Simulation summary

r2SCAN predicts that CoNi3TaGe in P3m1 has a density of states N(E) averaged over approximately EF ± 0.2 eV of 0.679 states/eV per atom.

BLYP predicts that HfV2N (hafnium vanadium nitride) in No. 65 has a density of states N(E) averaged over approximately EF ± 0.2 eV of 1.124 states/eV per atom and an average vF of 1.902 10⁵ m/s.

PBEsol predicts that Cr4CoNiB4 in Pmmm (-2% biaxial strain in the (100) plane) has a density of states N(E) averaged over approximately EF ± 0.2 eV of 0.672 states/eV per atom, an energy difference ΔE with respect to the unstrained lattice of 10.45 meV per atom and a mean in-plane stress (negative in compression) of -9.817 GPa.

vdW-DF-cx predicts that YCoGa5 intermetallic in No. 123 (under biaxial strain of +2.25% in the (001) plane) has a density of states N(E) averaged over approximately EF ± 0.2 eV of 0.296 states/eV per atom.

LDA (VWN) predicts that RuCo5Cu2 intermetallic in No. 71 (strained +3% in shear between [001] and [100]) has a density of states N(E) averaged over approximately EF ± 0.2 eV of 1.402 states/eV per atom, a spin polarization near the Fermi level of -44.24 % and a max. atomic spin moment ms of 1.502 μ_B.

HSE03+SOC predicts that La3Pt2Ge2 in Immm (on the lattice of La3Ni2Ge2) has a density of states N(E) averaged over approximately EF ± 0.2 eV of 0.539 states/eV per atom.

BEEF-vdW predicts that 3R-TaS2 in No. 160 (under biaxial strain of -1% in the (0001) plane) has a density of states N(E) averaged over approximately EF ± 0.2 eV of 0.786 states/eV per atom, an average vF of 2.542 10⁵ m/s, an energy difference ΔE with respect to the unstrained lattice of 3.275 meV per atom and a mean in-plane stress (negative in compression) of -2.467 GPa.

HSE06 gives PbTe in Pm-3m (at 1.5 GPa) a density of states N(E) averaged over approximately EF ± 0.2 eV of 0.450 states/eV per atom and an average vF of 6.958 10⁵ m/s.

LAK gives Cd6Si2NF in No. 225 a density of states N(E) averaged over approximately EF ± 0.2 eV of 0.277 states/eV per atom.

rVV10 predicts that Sn2HgS3 in I4/mmm has a density of states N(E) averaged over approximately EF ± 0.2 eV of 0.321 states/eV per atom, a VRH shear modulus G of 18.01 GPa, a VRH-averaged elastic modulus E of 48.85 GPa, an elastic tensor component C11 of 90.76 GPa, an elastic tensor component C12 of 49.60 GPa and an elastic tensor component C13 of 37.76 GPa.

PBEsol predicts that Au5Al2 intermetallic in No. 139 (P = 2.5 GPa) has a density of states N(E) averaged over approximately EF ± 0.2 eV of 0.276 states/eV per atom.

SCAN predicts that YCr2Ge2 in I4/mmm has a density of states N(E) averaged over approximately EF ± 0.2 eV of 0.388 states/eV per atom and a max. atomic spin moment ms of 3.400 μ_B.

WC predicts that B19 MoRh (-1.2% axial strain in the [100] direction) has a density of states N(E) averaged over approximately EF ± 0.2 eV of 0.812 states/eV per atom and an average vF of 4.922 10⁵ m/s.

vdW-DF3-opt1 gives PdPbI6 (palladium lead iodide) in No. 166 (remark: doubtful: the average over energy may be far from the value at the Fermi level itself, and can even change the other way) a density of states N(E) averaged over approximately EF ± 0.2 eV of 0.529 states/eV per atom.

MS0 predicts that ScNi2Zn intermetallic in No. 123 has a density of states N(E) averaged over approximately EF ± 0.2 eV of 0.380 states/eV per atom and an average vF of 4.977 10⁵ m/s.

LAK gives La3BiSe2 in P-3m1 (at 1.5 GPa) a density of states N(E) averaged over approximately EF ± 0.2 eV of 0.455 states/eV per atom.